According to rigid-ion Morse (force field), CaSrTi2O6 [P4/mmm] has an average volume per atom of 11.7 Å³ per atom. According to SevenNet-l3i5 (machine-learned potential), LaYCu2Sb4 [#99] has a single-crystal elastic constant C44 of 24.20 GPa. At the DFT-PBE level, Cr3TaCN3 [#156] (remark: doubtful: it includes the strain energy of another functional's geometry) shows a ΔE_f of -0.43 eV/atom. According to DFT-PBE, ScGaAl2Sb4 [Cm] has an average volume per atom of 31.8 Å³ per atom. At the PET-OMAD-S (machine-learned potential) level, CdSnP2 [R3m] shows a single-crystal elastic constant C44 of 20.53 GPa. At the DFT-PBEsol level, ordered Ga0.5Al0.5P [#156] shows a lowest ω_opt(Γ) (< 0 if imaginary) of 65.67 cm^-1. According to BLYP, LaScTa2O8 [#8] has a theoretical bandgap of 3.36 eV. According to DFT (LDA), Cs2LiLuCl6 [#166] has an electron effective mass m* of 1.13 m₀.